Calculated properties

- amorphous InGaZnO4 of low density (4.75 g/cm³), Ga atom (bonded to 4 O at 1.80 to 1.95 Å), defect-free, quenched sample 4: DFT (r2SCAN) (remark: such values missed their lab check; a learned potential made the glass) NQCC C_Q for Ga-71 -23.2 MHz, EFG asymmetry parameter η 0.85